Computed values

1. gaseous trichlorooxovanadium (VOCl3), Cl atom (bonded to V; one of 3 alike), isolated molecule: r2SCAN+rVV10 Cl-V bond distance 2.14 Å